First-principles data

- TaNb4Sb4 [I4/m]: r²SCAN shear modulus 56.4 GPa, Young's modulus of elasticity 143 GPa, Poisson's ratio (μ) 0.27, calculated density 8.98 g/cc, incompressibility K 102 GPa, universal anisotropy 1.4